DFT results

With SCAN, we obtain for RuIrO₄ (#113) a density of states within about 0.4 eV of the Fermi level of 0.453 states/eV per atom.
Calculations on C substituting for N (next to 2 Nb and 4 Ta) in TaNbN2 (Pmm2) (25% C) with GGA-PBE yield a density of states within about 0.4 eV of the Fermi level of 0.340 states/eV per atom.
Calculations on Sb substituting for Si in Hf2CSi (Pmn21) (1 in 8) with rev-vdW-DF2 yield a density of states within about 0.4 eV of the Fermi level of 0.448 states/eV per atom.
With GGA-PBEsol, we obtain for the In_Zn defect (7-fold site) in SrHfZn₄Sb₄ (#10) (25% In substitution) a density of states within about 0.4 eV of the Fermi level of 0.389 states/eV per atom.
With GGA-PBEsol, we obtain for hexagonal copper(II) sulfide a density of states within about 0.4 eV of the Fermi level of 0.329 states/eV per atom.
Calculations on Ni2GaAl (P4/mmm) with GGA-PBE yield a density of states within about 0.4 eV of the Fermi level of 0.446 states/eV per atom.
With r²SCAN, we obtain for the Va_O× defect (site 6 of 6) in WReO₆ (#65) (24-atom supercell) a density of states within about 0.4 eV of the Fermi level of 0.264 states/eV per atom.
With r²SCAN+D4, we obtain for the Nᵢ× defect in dhcp aluminum (#194) (48-atom supercell) a density of states within about 0.4 eV of the Fermi level of 0.330 states/eV per atom.
Calculations on the Ta_Mo defect in bcc molybdenum (6.25% Ta substitution) with GGA-PBE (remark: doubtful: differences from other cells or methods may come from unequal k-meshes, smearings or other settings) yield a density of states within about 0.4 eV of the Fermi level of 0.578 states/eV per atom.
Calculations on the N_B defect in lanthanum dodecaboride (LaB₁₂) (#225) (2.08% N substitution) with r²SCAN yield a density of states within about 0.4 eV of the Fermi level of 0.093 states/eV per atom.
With GGA-PBE, we obtain for the Va_Rh× defect in cubic Laves phase CaRh₂ (24-atom supercell) a density of states within about 0.4 eV of the Fermi level of 0.965 states/eV per atom.
With PBE+D3(BJ), we obtain for the Mo_W defect in WSnS₂Se₂ (#156) (1 of 4 replaced) a density of states within about 0.4 eV of the Fermi level of 0.234 states/eV per atom.
Calculations on Mn substituting for Cu in CuAl2 (P-3m1) (1 in 9) with PW91 (remark: doubtful) yield a density of states within about 0.4 eV of the Fermi level of 0.331 states/eV per atom.
Calculations on ThWB₄ (#65) with r²SCAN yield a density of states within about 0.4 eV of the Fermi level of 0.296 states/eV per atom.
Calculations on the Ga_Sn defect in alpha-tin monoxide (1 of 16 replaced) with rVV10 yield a density of states within about 0.4 eV of the Fermi level of 0.099 states/eV per atom.
Calculations on the Hᵢ× defect in Cu₂Al₃ (#164) (30-atom supercell) with GGA-PBE yield a density of states within about 0.4 eV of the Fermi level of 0.276 states/eV per atom.
Calculations on the Zn_Si defect in CaF2-type cobalt disilicide (1 of 16 replaced) with GGA-PBE yield a density of states within about 0.4 eV of the Fermi level of 0.423 states/eV per atom.
Calculations on the Mg_Cd defect in Pd₅CdSe (#123) (1 of 4 replaced) with GGA-PBE yield a density of states within about 0.4 eV of the Fermi level of 0.378 states/eV per atom.
Calculations on V₂Mo₈Ge₃Si₃ (#5) with GGA-PBE yield a density of states within about 0.4 eV of the Fermi level of 0.661 states/eV per atom.
Calculations on Zr₄C₃N (#166) with DFT-LDA yield a density of states within about 0.4 eV of the Fermi level of 0.175 states/eV per atom.
With GGA-PBE, we obtain for Ti₃Ta₃Al₂C₄ (#156) a density of states within about 0.4 eV of the Fermi level of 0.316 states/eV per atom.
Calculations on NbW₂MoSe₈ (#25) with GFN1-xTB (tight binding) yield a density of states within about 0.4 eV of the Fermi level of 0.387 states/eV per atom.
Calculations on RhCo₂ (#187) with WC yield a density of states within about 0.4 eV of the Fermi level of 1.157 states/eV per atom, a spin polarisation near the Fermi level of -26.40 % and a largest spin moment on one atom of 1.942 μB.
Calculations on a neutral O vacancy (next to 2 Nb) in Sr2NbTiO6 (P4/mmm) (30-atom cell) with LAK yield a density of states within about 0.4 eV of the Fermi level of 0.272 states/eV per atom.